Computed values

formula	functional	remark	formation energy referenced to gas-phase CH4 and H2 [eV]
CHCHCCH on Mo(110)	r²SCAN+rVV10//rev-vdW-DF2	the same calculation in rev-vdW-DF2 missed its lab check	2.71